Crystal & Symmetry & Method & Result \\
\hline
La7TcBr12 & No. 148 & r2SCAN+rVV10 & in-plane (ab) electron effective mass 26 m_0; c-axis electron effective mass 0.22 m_0 \\
La2MgMnSe5 & No. 36 & DFT-r2SCAN & m_e* along a 0.50 m_0; c-axis electron effective mass 0.56 m_0; effective mass of electrons along the crystallographic b axis 1.7 m_0 \\
RbSmS4 & P4/nbm & r2SCAN+rVV10 & in-plane (ab) electron effective mass 0.43 m_0; c-axis electron effective mass 3.6 m_0 \\
CsNa2CrH6 & No. 58 & DFT-r2SCAN & m_e* along a 0.72 m_0; effective mass of electrons along the crystallographic b axis 0.79 m_0; c-axis electron effective mass 0.79 m_0 \\
Ba2DyAg5S6 & No. 12 & DFT-r2SCAN & effective mass of electrons along the crystallographic b axis 0.33 m_0; electron effective mass m_e* at 14° to [10−1] 0.57 m_0; electron effective mass at 22° from c* 1.6 m_0 \\
orthorhombic SrSnO3 & Pnma & DFT-r2SCAN & m_e* along a 0.33 m_0; effective mass of electrons along the crystallographic b axis 0.38 m_0; c-axis electron effective mass 0.40 m_0 \\
KCuTiS3 & No. 11 & DFT-r2SCAN & effective mass of electrons along the crystallographic b axis 0.53 m_0; electron effective mass m* along a direction tilted 4° from the reciprocal axis a* 3.0 m_0; electron mass 4° off the c-axis 7.7 m_0 \\
Ga2SeS2 & No. 9 & DFT-r2SCAN & electron effective mass at 2° from c* 0.20 m_0; effective mass of electrons at an angle of 2° to the crystallographic a axis 0.30 m_0; effective mass of electrons along the crystallographic b axis 0.34 m_0 \\
Rb2Se5 & P212121 & r2SCAN+rVV10 & c-axis electron effective mass 0.61 m_0; m_e* along a 1.5 m_0; effective mass of electrons along the crystallographic b axis 2.9 m_0 \\
WBr3Cl & No. 2 & r2SCAN+U+rVV10 & m_e* along a 1.7 m_0; electron effective mass at 16° from c* 42 m_0 \\
NaInZrBr6 & No. 163 & r2SCAN+rVV10 & in-plane (ab) electron effective mass 1.4 m_0; c-axis electron effective mass 1.1 m_0 \\
La2NiTiO6 & P21/c & r2SCAN+U & effective mass of electrons along the crystallographic b axis 4.0 m_0; electron effective mass at 9° from c* 8.8 m_0; effective mass of electrons at an angle of 9° to the crystallographic a axis 17 m_0 \\